Computed values

r2SCAN on r2SCAN+rVV10 geometries predicts that a V atom (in Cl2H2NV; bonded to N and 2 Cl, and to O of the surface) of the adsorbed product of the step O-VCl3* + NH3 → O-VCl2(NH2)* + HCl (earlier: VCl4 binds at O-H and loses Cl as HCl) on α-cristobalite SiO2(101) with 4.9 single silanols per nm² (coverage 0.61 per nm²) (remark: the product may have lower forms) has a Bader charge of V (ground state) of 1.92 e and a local spin moment of V (ground state) of 1.02 μB. r²SCAN gives an interstitial vanadium atom in Mo2N (space group I4_1/amd) a Bader charge of V of 0.80 e, a magnetic moment of V of 0 μB, a relaxation volume of 17.7 Å³, a shortest V-N distance of 1.97 Å and a shortest V-Mo distance of 2.12 Å.